Simulation summary

[r²SCAN] hexagonal LaAuGe [#187]: abs(CQ) for Au = 532 MHz, highest NQR transition frequency for Au = 266 MHz